Formula, Case, Method, Remark, Result
amorphous phase of In-Ga-Zn-O with 1:1:4 cation stoichiometry, "H atom (neighbours Zn at 1.60 Å (which has 3 O), Zn at 1.89 Å (4 O); nearest O at 2.78 and 2.78 Å) at an O vacancy holding one H (charge 0; as H on metal; the missing O was bonded to 1 Ga and 2 Zn; nearest metals Zn at 1.7 Å, Ga at 1.8 Å, Zn at 2.1 Å, Zn at 3.1 Å and Zn at 3.2 Å)", HSE06 on r²SCAN geometries, a learned potential made the glass; it may ionize in a larger cell; this form is never the stable one in HSE06, s-orbital spin population in the atom's PAW sphere 0.035 electrons
amorphous In-Zn-O with In:Zn = 1:2, "In atom (neighbours O at 2.04, 2.09, 2.14, 2.23 and 2.26 Å; nearest metal Zn at 3.03 Å; 3.67 Å from the defect) at an O vacancy with one H 2.4 Å away (charge 0; as H on metal; the missing O was bonded to 2 In and 1 Zn; the metals nearest to the vacant site are In at 1.8 Å, Zn at 1.8 Å, In at 2.4 Å, In at 3.1 Å and Zn at 3.7 Å)", DFT (r2SCAN), a learned potential made the glass; this form is never the stable one in HSE06, s-orbital spin population in the atom's PAW sphere 0.001 electrons; p-projected spin density integrated over the atomic PAW sphere 0.001 electrons; d component of the site-projected spin magnetisation (PAW sphere) 0.000 electrons
a-InGaZnO4 at a low density of 4.75 g/cm³, "H atom (neighbours Zn at 1.77 Å (which has 3 O), In at 1.88 Å (4 O); nearest O at 2.80 and 2.83 Å) at an O vacancy with one H 3.1 Å away (charge 0; as H on metal; the missing O was bonded to 1 In, 1 Ga and 1 Zn; the metals nearest to the vacant site are In at 1.7 Å, Zn at 2.2 Å, Zn at 3.2 Å, In at 3.4 Å and Ga at 3.4 Å)", DFT (r2SCAN), a learned potential made the glass; this form is never the stable one in HSE06, s-orbital spin population in the atom's PAW sphere 0.007 electrons
amorphous In-Zn-O with In:Zn = 5:1, "H atom (neighbours In at 1.89 Å (which has 5 O), In at 1.92 Å (5 O); nearest O at 2.37 and 2.51 Å) at an O vacancy with one H 3.6 Å away (charge 0; as H on metal; the missing O was bonded to 4 In; the metals nearest to the vacant site are In at 2.0 Å, In at 2.2 Å, In at 2.4 Å, In at 2.5 Å and In at 3.5 Å)", LAK on r²SCAN geometries, a learned potential made the glass; it may ionize in a larger cell; this form is never the stable one in HSE06, s-orbital spin population in the atom's PAW sphere 0.004 electrons
amorphous In-Ga-O with In:Ga = 1:2, "O atom (neighbours Ga at 1.85 Å (which has 4 O), Ga at 1.97 Å (4 O), Ga at 2.35 Å (5 O), In at 2.42 Å (6 O); 2.65 Å from the defect) at an O vacancy (charge +1; the missing O was bonded to 1 In and 2 Ga; nearest metals Ga at 2.0 Å, In at 2.0 Å, Ga at 2.5 Å, Ga at 3.0 Å and Ga at 3.4 Å)", LAK on r²SCAN geometries, a learned potential made the glass; this form is never the stable one in HSE06, s-orbital spin population in the atom's PAW sphere 0.005 electrons; p-projected spin density integrated over the atomic PAW sphere 0.046 electrons
amorphous phase of In-Ga-Zn-O with 10:1:1 cation stoichiometry, "In atom (neighbours O at 2.10, 2.11, 2.13, 2.14 and 2.26 Å; nearest metal In at 3.15 Å; 4.48 Å from the defect) at an O vacancy (charge +1; the missing O was bonded to 2 In and 1 Ga; nearest metals In at 1.8 Å, In at 2.2 Å, Ga at 2.8 Å, In at 3.2 Å and In at 3.5 Å)", LAK on r²SCAN geometries, a learned potential made the glass; it may ionize in a larger cell; this form is never the stable one in HSE06, s-orbital spin population in the atom's PAW sphere 0.002 electrons; p-projected spin density integrated over the atomic PAW sphere 0.002 electrons; d component of the site-projected spin magnetisation (PAW sphere) 0.001 electrons
amorphous Ga-Zn-O with Ga:Zn = 1:2, "O atom (neighbours Ga at 1.82 Å (which has 3 O), Zn at 1.92 Å (4 O), Zn at 1.96 Å (4 O); 3.38 Å from the defect) at an O vacancy holding one H (charge 0; as H on metal; the missing O was bonded to 1 Ga and 2 Zn; nearest metals Zn at 1.7 Å, Ga at 1.9 Å, Zn at 2.3 Å, Zn at 3.2 Å and Zn at 3.4 Å)", LAK on r²SCAN geometries, a learned potential made the glass; it may ionize in a larger cell; this form is never the stable one in HSE06, s-orbital spin population in the atom's PAW sphere 0.006 electrons; p-projected spin density integrated over the atomic PAW sphere 0.066 electrons
amorphous Ga-Zn-O with Ga:Zn = 2:1, "O atom (neighbours Ga at 1.87 Å (which has 4 O), Zn at 2.02 Å (3 O), Zn at 2.10 Å (4 O), Ga at 2.31 Å (4 O); 2.75 Å from the defect) at an O vacancy holding one H (charge 0; as H on metal; the missing O was bonded to 2 Ga and 1 Zn; nearest metals Zn at 1.7 Å, Ga at 1.8 Å, Ga at 2.2 Å, Zn at 3.8 Å and Zn at 3.8 Å)", LAK on r²SCAN geometries, a learned potential made the glass; the structure isn't a minimum in HSE06; it may ionize in a larger cell; this form is never the stable one in HSE06, s-orbital spin population in the atom's PAW sphere 0.012 electrons; p-projected spin density integrated over the atomic PAW sphere 0.042 electrons
amorphous phase of In-Ga-Zn-O with 1:1:2 cation stoichiometry, "In atom (neighbours O at 2.08, 2.08, 2.21, 2.24, 2.32 and 2.45 Å; nearest metal Zn at 2.96 Å; 7.18 Å from the defect) at an O vacancy holding one H (charge 0; as H on metal; the missing O was bonded to 2 Ga and 1 Zn; nearest metals Ga at 1.5 Å, Zn at 2.0 Å, In at 3.0 Å, Zn at 3.2 Å and Zn at 3.3 Å)", DFT (r2SCAN), a learned potential made the glass; this form is never the stable one in HSE06, s-orbital spin population in the atom's PAW sphere 0.002 electrons; p-projected spin density integrated over the atomic PAW sphere 0.002 electrons; d component of the site-projected spin magnetisation (PAW sphere) 0.001 electrons
amorphous Ga-Zn-O with Ga:Zn = 5:1, "Zn atom (neighbours O at 1.96, 1.98, 2.01 and 2.03 Å; nearest metal Zn at 3.06 Å; 2.44 Å from the defect) at interstitial H (charge 0; as unbonded H; nearest metals Zn at 2.4 Å, Ga at 2.6 Å, Ga at 2.7 Å, Ga at 2.7 Å and Ga at 2.8 Å)", LAK on r²SCAN geometries, a learned potential made the glass; this form is never the stable one in HSE06, s-orbital spin population in the atom's PAW sphere -0.003 electrons; p-projected spin density integrated over the atomic PAW sphere -0.003 electrons; d component of the site-projected spin magnetisation (PAW sphere) 0.002 electrons
amorphous phase of In-Ga-Zn-O with 1:3:6 cation stoichiometry, "O atom (neighbours Ga at 1.85 Å (which has 4 O), Zn at 1.89 Å (2 O), Zn at 1.90 Å (4 O); 3.25 Å from the defect) at an O vacancy with one H 4.0 Å away (charge 0; as H on metal; the missing O was bonded to 1 Ga and 3 Zn; the metals nearest to the vacant site are Zn at 1.6 Å, Zn at 1.7 Å, Zn at 1.8 Å, Zn at 3.5 Å and Zn at 3.5 Å)", DFT (r2SCAN), a learned potential made the glass; this form is never the stable one in HSE06, s-orbital spin population in the atom's PAW sphere 0.006 electrons; p-projected spin density integrated over the atomic PAW sphere 0.042 electrons
amorphous In-Zn oxide (In:Zn = 2:1), "In atom (neighbours O at 2.13, 2.17, 2.17 and 2.18 Å; nearest metal Zn at 3.10 Å; 2.05 Å from the defect) with the most spin in its sphere at an O vacancy holding one H (charge 0; as H on metal; the missing O was bonded to 2 In and 1 Zn; nearest metals In at 2.1 Å, In at 2.2 Å, Zn at 2.8 Å, In at 3.5 Å and Zn at 3.7 Å)", LAK on r²SCAN geometries, a learned potential made the glass; it may ionize in a larger cell; this form is never the stable one in HSE06, s-orbital spin population in the atom's PAW sphere 0.169 electrons; p-projected spin density integrated over the atomic PAW sphere 0.095 electrons; d component of the site-projected spin magnetisation (PAW sphere) -0.002 electrons
amorphous Ga-Zn oxide (Ga:Zn = 1:5), "O atom (neighbours Ga at 1.86 Å (which has 3 O), Ga at 1.90 Å (4 O), Zn at 2.07 Å (5 O), Zn at 2.46 Å (5 O); 2.83 Å from the defect) at an O vacancy holding one H (charge 0; as H on metal; the missing O was bonded to 1 Ga and 2 Zn; nearest metals Zn at 1.6 Å, Ga at 1.9 Å, Zn at 1.9 Å, Zn at 3.1 Å and Zn at 3.5 Å)", DFT (r2SCAN), a learned potential made the glass; it may ionize in a larger cell; this form is never the stable one in HSE06, s-orbital spin population in the atom's PAW sphere 0.007 electrons; p-projected spin density integrated over the atomic PAW sphere 0.063 electrons
amorphous In-Ga-Zn oxide (In:Ga:Zn = 2:3:1), "In atom (neighbours O at 2.09, 2.10, 2.11 and 2.25 Å; nearest metal Ga at 3.24 Å; 2.02 Å from the defect) with the most spin in its sphere at an O vacancy with one H 3.0 Å away (charge 0; as H on metal; the missing O was bonded to 2 In, 1 Ga and 1 Zn; the metals nearest to the vacant site are In at 1.9 Å, In at 2.0 Å, In at 2.6 Å, In at 2.9 Å and In at 3.4 Å)", LAK on r²SCAN geometries, a learned potential made the glass; the structure isn't a minimum in HSE06; this form is never the stable one in HSE06, s-orbital spin population in the atom's PAW sphere 0.063 electrons; p-projected spin density integrated over the atomic PAW sphere 0.039 electrons; d component of the site-projected spin magnetisation (PAW sphere) 0.013 electrons
amorphous phase of In-Ga-Zn-O with 3:2:1 cation stoichiometry, "H atom (neighbours Ga at 1.57 Å (which has 3 O), Zn at 1.93 Å (4 O); nearest O at 2.43 and 2.63 Å) at an O vacancy with one H 3.4 Å away (charge 0; as H on metal; the missing O was bonded to 1 Ga and 3 Zn; the metals nearest to the vacant site are Zn at 1.7 Å, Ga at 1.8 Å, Zn at 2.0 Å, In at 3.2 Å and Ga at 3.5 Å)", HSE06 on r²SCAN geometries, a learned potential made the glass; this form is never the stable one in HSE06, s-orbital spin population in the atom's PAW sphere 0.001 electrons
amorphous In-Zn oxide (In:Zn = 1:1), "In atom (neighbours O at 2.04, 2.11, 2.12, 2.14 and 2.28 Å; nearest metal Zn at 3.04 Å; 2.24 Å from the defect) at an O vacancy with one H 2.7 Å away (charge 0; as H on metal; the missing O was bonded to 2 In and 1 Zn; the metals nearest to the vacant site are In at 1.7 Å, Zn at 2.1 Å, In at 2.2 Å, In at 3.1 Å and Zn at 3.7 Å)", DFT (r2SCAN), a learned potential made the glass; this form is never the stable one in HSE06, s-orbital spin population in the atom's PAW sphere 0.000 electrons; p-projected spin density integrated over the atomic PAW sphere 0.001 electrons; d component of the site-projected spin magnetisation (PAW sphere) 0.005 electrons